compound & space group & case & theory & DOS within ~0.2 eV of E$_{F}$ [states/eV per atom] \\
\hline
tetragonal tungsten silicide & #139 & (001) face, film thickness 11.7 Å & PBEsol & 0.506 \\
CaN$_{2}$ (calcium pernitride) & #139 & (100) face, film thickness 8.9 Å & PBE+D4 & 0.562 \\